First-principles data

Y2PdSn6 [Cmmm] by DFT (r2SCAN) → real part of the dielectric function at 633 nm -7.4, dielectric loss factor ε″ at 633 nm wavelength 22
SrAgGaSn2 [#119] by DFT (r2SCAN) → real part of the dielectric function at 633 nm 2.2, dielectric loss factor ε″ at 633 nm wavelength 24
W6Mo [#148] by DFT (r2SCAN) → real part of the dielectric function at 633 nm 5.9, dielectric loss factor ε″ at 633 nm wavelength 26
Hf6C2N3 [#162] by DFT (r2SCAN) → real part of the dielectric function at 633 nm 4.1, dielectric loss factor ε″ at 633 nm wavelength 16
Pt2AuB2 [I4/mmm] by DFT (r2SCAN) → real part of the dielectric function at 633 nm 11, dielectric loss factor ε″ at 633 nm wavelength 13
Zr3IrN [#63] by DFT (r2SCAN) → real part of the dielectric function at 633 nm -0.70, dielectric loss factor ε″ at 633 nm wavelength 19
CaSc2Ga3 [P4/mmm] by DFT (r2SCAN) → real part of the dielectric function at 633 nm 1.2, dielectric loss factor ε″ at 633 nm wavelength 23
Y5Ir4Au [P4/mmm] by DFT (r2SCAN) → real part of the dielectric function at 633 nm -9.0, dielectric loss factor ε″ at 633 nm wavelength 8.6
TaNiAl [#74] by DFT (r2SCAN) → real part of the dielectric function at 633 nm -2.1, dielectric loss factor ε″ at 633 nm wavelength 22
Ti4NbMn5 [#123] by DFT (r2SCAN) → real part of the dielectric function at 633 nm 6.8, dielectric loss factor ε″ at 633 nm wavelength 21
HfCo4Zn [#216] by DFT (r2SCAN) → real part of the dielectric function at 633 nm -4.8, dielectric loss factor ε″ at 633 nm wavelength 23
AgAu2Al2 [P4/mbm] by DFT (r2SCAN) → real part of the dielectric function at 633 nm -26, dielectric loss factor ε″ at 633 nm wavelength 22
ScNbRh6 [#225] by DFT (r2SCAN) → real part of the dielectric function at 633 nm -7.7, dielectric loss factor ε″ at 633 nm wavelength 40
PtRhTe3 [R-3m] by r2SCAN+rVV10 → real part of the dielectric function at 633 nm -1.3, dielectric loss factor ε″ at 633 nm wavelength 19
CaY2GeC [P4/mmm] by DFT (r2SCAN) → real part of the dielectric function at 633 nm 8.0, dielectric loss factor ε″ at 633 nm wavelength 14
CaScGa3 [#63] by DFT (r2SCAN) → real part of the dielectric function at 633 nm -0.03, dielectric loss factor ε″ at 633 nm wavelength 16